First-principles data

[HSE] O vacancy decorated with 2 H atoms near the amorphous HfO2/amorphous SiO2 interface, d_int = 2.0 Å (in a-HfO2, from interface #1) (remark: one site in one model; this method missed its lab check): (+2/0) charge transition level above the a-HfO2 VBM = 3.67 eV
[TASK] interstitial H near the interface of amorphous HfO2 on amorphous Al2O3, 5.8 Å into the amorphous HfO2 from interface 1, bonded to 1 O at charge +1, bonded to 3 Hf at charge -1 (remark: one site in one model; its depth differs with its charge; the same calculation in HSE06 missed its lab check): (+1/-1) charge transition level above the a-HfO2 VBM = 3.54 eV